Simulation summary

We ran r²SCAN+rVV10 on Cs₂Cd₃Cl₈ [#12] and found that its energy offset between the first and second valence bands is 0.09 eV. We ran DFT (r2SCAN) on Sr2Ag4GaSn3 [P-4m2] and found that its spectral position of the reflectivity minimum is 470 nm and its reflectivity at the bottom of the spectral dip is 35 %.